Simulation summary

Compound, Symmetry, Case, Method, Result
MgNiO₂, "Fd3̄m, cubic", temperature: 300, Boltzmann equation in r2SCAN+U, "mean relative phonon linewidth at 300 K (BTE, r2SCAN+U) 1.11 %"
NaFe₂Rh₃O₈, "P4₃32, cubic", "temperature: 300, grain: 50", Boltzmann equation in r2SCAN+U, "mean relative phonon linewidth at 300 K (BTE, r2SCAN+U) 0.54 %; wave-like tunneling fraction of the lattice thermal conductivity at 300 K from the Boltzmann transport equation with r2SCAN+U 2.52 %"